Simulation summary

1. NbPd₂Pt [P4/mmm]: MACE-MPA-0 (machine-learned potential) (remark: without LO-TO splitting) highest zone-center phonon 191 cm-1
2. In₃BN₃P [P3m1], +2% biaxial (11-20) strain at constant perpendicular cell length: GGA-PBEsol (remark: doubtful: the smearing may have much effect on the result; without LO-TO splitting) highest zone-center phonon 849 cm-1